Computed values

At the r2SCAN+rVV10 level, the reaction Al-N + NH3 → Al-NH2 + H-N of one molecule with one Al-N bond in AlN with an amorphous structure (at one 1.86 Å bond picked for a low transition state, with the attacked Al bonded to 4 N, and the leaving N to 4 Al at angles of 86°, 107° and 162° to the bond, at the transition state) (remark: a learned potential made the glass; other bonds change too; the attacked bond doesn't fully break) shows an atoms-in-molecules (AIM) charge on the Al undergoing attack of 2.41 e, a leaving N Bader charge of -2.29 e, a q_Bader(N of the molecule) of -1.59 e and a net atomic charge of the transferred H from Bader analysis of 0.49 e.

According to r2SCAN+rVV10, the reaction Al-O + H2O → Al-OH + H-O of one molecule with one Al-O bond in amorphous Al2SiO5 (at one 1.8 Å bond picked as typical, with the attacked Al bonded to 4 O, and the leaving O to 3 Al at angles of 123° and 127° to the bond, before the molecule comes) (remark: a learned potential made the glass) has an atoms-in-molecules (AIM) charge on the Al undergoing attack of 2.50 e and a leaving O Bader charge of -1.66 e.

According to r2SCAN+rVV10, the reaction Al-O + H2S → Al-SH + H-O of one molecule with one Al-O bond in amorphous Al2O3 (at one 1.77 Å bond picked for a low transition state, with the attacked Al bonded to 4 O, and the leaving O to 3 Al at angles of 91° and 138° to the bond, before the molecule comes) (remark: a learned potential made the glass) has an atoms-in-molecules (AIM) charge on the Al undergoing attack of 2.49 e and a leaving O Bader charge of -1.66 e.

According to r2SCAN+rVV10, the reaction Al-O + H2O → Al-OH + H-O of one molecule with one Al-O bond in amorphous Al3O3N (at one 1.72 Å bond picked as typical, with the attacked Al bonded to 3 O and 1 N, and the leaving O to 3 Al at angles of 109° and 144° to the bond, with the molecule beside it, before it reacts) (remark: a learned potential made the glass; other bonds change too) has an atoms-in-molecules (AIM) charge on the Al undergoing attack of 2.46 e, a leaving O Bader charge of -1.66 e, a q_Bader(O of the molecule) of -1.44 e and a net atomic charge of the transferred H from Bader analysis of 0.64 e.